Computed values

PBE0-D3(BJ) predicts that gaseous Co(dmp)3 (dmp: 3-dimethylaminopropyl) (remark: a ground state's spin is unsure) has a shortest Co-C distance (centre to ligand) of 1.920 Å, a longest Co-C distance (centre to ligand) of 1.932 Å, a shortest Co-N distance (centre to ligand) of 2.423 Å, a longest Co-N distance (centre to ligand) of 2.489 Å, an intrinsic atomic orbital charge on the central Co of 0.82 e and a Bader charge on the central Co of 0.84 e.